Calculated properties

According to r2SCAN, Ti2RhCu3Al2 (space group P3m1, trigonal) has a crystal density of 6.451 g/cm3, an average nearest-neighbour interatomic distance of 2.499 Å, a lattice parameter a of 4.122 Å, a unit-cell parameter c of 7.754 Å and a mean distance d_avg of the 14 nearest atoms from the Ti site of 2.844 Å. At the HSE06 level, BePbN2 (space group I-42d, tetragonal) shows a crystal density of 8.664 g/cm3, an average nearest-neighbour interatomic distance of 1.891 Å, a lattice parameter a of 4.540 Å, a unit-cell parameter c of 9.085 Å and a mean distance d_avg of the 4 nearest atoms from the Pb site of 2.169 Å. According to r2SCAN, SnCdZn2O4 (space group P3m1) has a crystal density of 6.106 g/cm3, an average nearest-neighbour interatomic distance of 2.075 Å, a lattice parameter a of 3.373 Å, a unit-cell parameter c of 11.76 Å and a mean distance d_avg of the 4 nearest atoms from the Sn site of 2.310 Å. At the r2SCAN level, YAgSi (space group P-62m, hexagonal) shows a crystal density of 6.228 g/cm3, an average nearest-neighbour interatomic distance of 2.777 Å, a lattice parameter a of 7.040 Å, a unit-cell parameter c of 4.191 Å and a mean distance d_avg of the 15 nearest atoms from the Y site of 3.267 Å. At the HSE06 level, Rb2VSeCl5 (space group I4mm, tetragonal) shows a crystal density of 3.049 g/cm3, an average nearest-neighbour interatomic distance of 2.578 Å, a lattice parameter a of 7.273 Å, a unit-cell parameter c of 9.847 Å and a mean distance d_avg of the 6 nearest atoms from the V site of 2.321 Å. At the PBEsol level, Mn2NiSi (space group I4/mmm) shows a crystal density of 7.503 g/cm3, an average nearest-neighbour interatomic distance of 2.400 Å, a lattice parameter a of 3.975 Å, a unit-cell parameter c of 11.02 Å and a mean distance d_avg of the 8 nearest atoms from the Ni site of 2.420 Å. At the r2SCAN level, Ir2Pt7 (space group P-31m) shows a crystal density of 21.47 g/cm3, an average nearest-neighbour interatomic distance of 2.751 Å, a lattice parameter a of 4.804 Å, a unit-cell parameter c of 6.772 Å and a mean distance d_avg of the 12 nearest atoms from the Ir site of 2.762 Å. At the r2SCAN level, ScPd6Pb2 (space group P-62m, hexagonal) shows a crystal density of 11.47 g/cm3, an average nearest-neighbour interatomic distance of 2.698 Å, a lattice parameter a of 7.629 Å, a unit-cell parameter c of 3.154 Å and a mean distance d_avg of the 11 nearest atoms from the Pb site of 2.923 Å. At the r2SCAN level, InZrSc5Sn (space group Amm2, orthorhombic) shows a crystal density of 4.993 g/cm3, an average nearest-neighbour interatomic distance of 3.137 Å, a lattice parameter a of 5.142 Å, a length of lattice vector b of 6.441 Å, a unit-cell parameter c of 11.04 Å and a mean distance d_avg of the 12 nearest atoms from the In site of 3.184 Å. At the r2SCAN level, TiV15 (space group Pm-3m, cubic) shows a crystal density of 6.249 g/cm3, an average nearest-neighbour interatomic distance of 2.574 Å, a lattice parameter a of 5.998 Å and a mean distance d_avg of the 8 nearest atoms from the V site of 2.594 Å. At the r2SCAN level, Cs2RhBr5 (space group P4/mmm) shows a crystal density of 4.213 g/cm3, an average nearest-neighbour interatomic distance of 2.824 Å, a lattice parameter a of 7.658 Å, a unit-cell parameter c of 5.163 Å and an average Br-site bond length (first coordination sphere) of 2.529 Å. According to r2SCAN, TaNi (space group Pm-3m, cubic) has a crystal density of 13.98 g/cm3, an average nearest-neighbour interatomic distance of 2.644 Å, a lattice parameter a of 3.053 Å and a mean distance d_avg of the 8 nearest atoms from the Ni site of 2.644 Å. At the r2SCAN level, CaCuAs (space group P4/nmm, tetragonal) shows a crystal density of 5.078 g/cm3, an average nearest-neighbour interatomic distance of 2.708 Å, a lattice parameter a of 4.166 Å, a unit-cell parameter c of 6.729 Å and a shortest interatomic distance involving Cu of 2.570 Å. At the rev-vdW-DF2 level, ReMo2PtTe8 (space group P2/m, monoclinic) shows a crystal density of 8.665 g/cm3, an average nearest-neighbour interatomic distance of 2.719 Å, a lattice parameter a of 6.701 Å, a length of lattice vector b of 3.690 Å, a unit-cell parameter c of 12.36 Å and a conventional unit cell angle β of 91.57 degrees. At the PBEsol level, ScAuAl (space group P-62c, hexagonal) (ε_biax = +1.6% in the (10-10) plane) shows a crystal density of 8.073 g/cm3, an average nearest-neighbour interatomic distance of 2.712 Å and a (10-10) out-of-plane strain of -1.381 %. According to r2SCAN, 4H-ZnS (space group P63mc) (started as P63mc) has a crystal density of 4.133 g/cm3, an average nearest-neighbour interatomic distance of 2.333 Å, a lattice parameter a of 3.808 Å, a unit-cell parameter c of 12.47 Å and a shortest interatomic distance involving Zn of 2.333 Å. Experimentally, ZnS (P63mc) has a = 3.806, c = 12.44 Å (4H). Experimentally, ZnS (phase not stated) has a density of 4.09 g/cm³ (298 K, CVD).